First-principles data

CoIn2IO8 (space group #65) by DFT (r2SCAN) -> magnetic moment per atom 0.0 μ_B/atom